DFT results

Crystal; Symmetry; observed; Method; Remark; Heat of formation [eV/atom]
Co6IrTa; P4/mmm; -; r²SCAN; doubtful; 0.01
CuRhSc2; Fm-3m; -; RPA@r2SCAN; -; -0.62
ZrLaP2; R-3m; -; SCAN+rVV10; doubtful: it includes the strain energy of another functional's geometry; -1.65
Pd2Pt5Hg; I4/mmm; -; MACE-MPA-0 (machine-learned potential); -; 0.02
Ag5Mg; P-62m; -; GGA-PBEsol; -; -0.11
In5Zr4Mg; P4/mmm; -; OFR2; doubtful: it includes the strain energy of another functional's geometry; -0.33
Sn5PbSe8; C2/m; -; r2SCAN+rVV10; -; -0.43
CsAg2TlSe2; P-3m1; -; HSE06; -; -0.57
GaBNAs; Cmm2; -; r2SCAN+D3(BJ); -; -0.10
ordered LiGa1.5Al0.5In; Immm; -; SevenNet-l3i5 (machine-learned potential); -; -0.11
CuFe7; Fm-3m; -; OFR2; doubtful: it includes the strain energy of another functional's geometry; 0.16
cadmium nitride (Cd3N2); R-3c; Cd3N2 (Sc2O3 type, Ia-3): formation enthalpy 38.6 kcal/mol (298 K); PET-OMat-S (machine-learned potential); -; 0.52